First-principles data

bare β-Mo2N(001), recoil ejection of Mo from the surface, T = 0 K, cell area A = 1.44 nm², E_recoil = 7.835 eV, outward and ⊥ surface, Mo bound to 2 substrate N atoms, height −0.43 Å relative to the topmost atom, single trajectory by r2SCAN molecular dynamics => instantaneous Ek of Mo in the surface-normal direction at 14.6 fs 6.67 eV, instantaneous Ek of Mo in the surface-normal direction at 27.37 fs 5.43 eV, instantaneous Ek of Mo in the surface-normal direction at 44.12 fs 3.84 eV, instantaneous Ek of Mo in the surface-normal direction at 63.76 fs 2.44 eV, instantaneous Ek of Mo in the surface-normal direction at 89.03 fs 1.54 eV, instantaneous Ek of Mo in the surface-normal direction at 122.71 fs 0.99 eV
silicon (100)-(2×1) with a single fluorine on each dimer atom, etch step F(g) → F (on the site's own Si), with the surface's Ge-Si (the named bond) parted (the first reaction of F• near the Si-Ge back bond of (*Ge)2(*SiF)SiF; Ge in place of two of the site's Si neighbours), 1.18 nm² supercell by r2SCAN+rVV10 (remark: not checked against measurements; its electronic state is in doubt) => energy change from the separated reactants to the product -3.91 eV
α-quartz SiO2 (P3221), vacancy of Si next to interstitial H, net spin 1 μB at charge 0 and 0 μB at charge -1, in a metastable form at charge 0 and -1 by HISS (remark: such barriers missed their lab check, and real ones can be far lower) => classical barrier for electron capture at charge state 0 (configuration-coordinate diagram) 2.39 eV, Marcus barrier for conduction-band electron capture by the 0 charge state 2.00 eV, Marcus-theory energy barrier to hole capture, initial charge -1 0.58 eV
pristine cobalt (0001) substrate, surface Co atom (bonded to 9 Co, and to 2 F of the adsorbate; 0.1 Å above the adsorbate-free surface's top heavy atom) beside the adsorbed product of the step WF5* → WF4* + F* (earlier: WF6 dissociates at its bond to F), surface concentration Γ = 1.19 nm⁻² by r2SCAN on r2SCAN+rVV10 geometries (remark: the product may have lower forms) => Co Bader charge (ground state) 0.37 e, Bader charge on core-ionised Co, counting the hole's positive charge 0.21 e, ground-state spin moment on the cobalt atom 2.03 μ_B, Co atomic spin moment (core-hole state) 0.69 μ_B
bare C54-TiSi2(001), Cl atom (bonded to Ti of the surface; one of 2 alike) of reacted SOCl2 (split into S (on Si and Ti), O (on Si and Ti) and 2 × Cl (on Ti)), coverage 0.64 per nm² by PBEsol ΔSCF on r2SCAN+rVV10 geometries (remark: not checked against measurements; the thin slab distorts; the surface is metastable, as it has a lower form; other products may be lower) => Cl 2p3/2 BE shift (after adding the work function of the surface without adsorbates, reference: Cl attached to S in SOCl2 vapor) -4.56 eV
O-terminated TiN(111) (1 ML of O on the sites of the next N layer, with H on one third of the O atoms), C atom (in C2H5Zn; bonded to 3 H and C) of the adsorbed product of the step O-H* + ZnEt2 → O-ZnEt* + C2H6, surface concentration Γ = 1.08 nm⁻² by RPBE ΔSCF on r2SCAN+rVV10 geometries (remark: its lab check passed, but had no case like this; an idealized termination; the product may have lower forms; the hole is probably overscreened in this small cell) => C 1s binding energy (referenced to the Fermi level, calibrated to one measured line) 285.64 eV
free-standing θ-Al2O3(001) slab (C2/m) with 6 cation layers, 2×1 slab supercell, top and bottom each binding 1 NH3 per 34 Å² cell, (hkl) in the 11.8 × 2.9 × 5.6 Å setting by r2SCAN on r2SCAN+rVV10 geometries (remark: not checked against measurements) => total-energy change on adsorption per NH3 added to the pristine slab (negative if stabilizing) -1.800 eV
the reaction AlCl* → Al* + Cl* on Rh(100) by RPBE//rev-vdW-DF2 (remark: this method puts whole depositions too far uphill) => reaction energy for separately adsorbed reactants and products 0.59 eV
La2Hf2O7 glass, reaction La-O + HF → La-F + H-O of one molecule with one La-O bond, at one representative 2.4 Å La–O bond, attacked La coordinated by 7 O, leaving O by 1 Hf and 2 La at 100° and 106° to that bond by r2SCAN+rVV10 (remark: a learned potential made the glass; other bonds change too; the molecule falls apart with no barrier; the attacked bond doesn't fully break) => zero-point energy correction to the reaction energy (relative to the free gas and the empty glass) 0.08 eV
amorphous Ga-Zn oxide (Ga:Zn = 1:5), O atom (bonded to 4 Zn; 3.72 Å from the defect) at interstitial H (charge +1; as a hydroxyl; nearest metals Zn at 2.4 Å, Zn at 2.5 Å, Zn at 2.5 Å, Zn at 2.6 Å and Zn at 2.6 Å) by r2SCAN meta-GGA (remark: such values missed their lab check; a learned potential made the glass) => ¹⁷O C_Q 2.10 MHz, η (EFG) 0.54
otherwise adsorbate-free β2(2×4) GaAs(001), reaction SH* → S* + H* (decomposition of an adsorbed fragment; the group's H moves to a surface As atom that is three or more bonds from its site, and its S atom bonds to a surface Ga atom that is two bonds from its site) at a threefold atom at the trench's edge and the dimer atom that it bears (Ga-SH and As-H), 2.55 nm² supercell by transition-state theory on r2SCAN+rVV10 (remark: this method missed its lab check on barriers) => log10 of k in 1/s for the activated step at a temperature of 400 °C 5.3, log10 of k in 1/s for the activated step at a temperature of 550 °C 6.4, log10 of k in 1/s for the activated step at a temperature of 700 °C 7.2
aqueous cleavage of the Si-N bond of Si(OPO(OH)2)(OH)2-NHSiH3 (a cluster model of nitride in phosphoric acid) by H2PO4⁻, plus 3 explicit H2O, etchant conc. 1 M, proceeding associatively by ωB97M-V/SMD//B3LYP-D4 (remark: this method missed its lab check; ωB97M-V's Si-N barriers are far below those from measured etch rates) => gas-phase electronic term ΔE‡_gas of the Gibbs energy of activation at 25 °C 114.8 kJ/mol, implicit solvation term in ΔG‡ (25 °C) -91.6 kJ/mol, ΔZPE‡ at 25 °C 7.0 kJ/mol, ΔH_therm contribution to ΔG‡(25 °C) -3.2 kJ/mol, −TΔS contribution to ΔG‡ at 25 °C 7.5 kJ/mol